With DFT-r2SCAN, we obtain for the Al–Be complex ($\mathrm{Al_{Ga}}$–$\mathrm{Be_{i}}$) in gallium(III) nitride (GaN) (charge +2, Cs symmetry, local vibrational mode: the highest of 10 found about its light atoms) (remark: further local modes may be missing) a harmonic ¹⁴N → ¹⁵N isotope shift for an N atom 1.67 Å from the defect Be atom of -3.7 1/cm.
With DFT-r2SCAN, we obtain for a complex of C on the Si site and a vanadium-on-Si substitution in 4H-silicon carbide (#186) (4H polytype, charge -1, C1 symmetry, local vibrational mode: the highest of 5 found about its light atoms, mostly of atoms other than the defect's C, in a phonon gap) (remark: its lab check passed, but had no case like this; the defect has a further local mode, which wasn't calculated) a harmonic vibrational frequency shift on substituting ¹³C for the defect's ¹²C of -0.4 1/cm.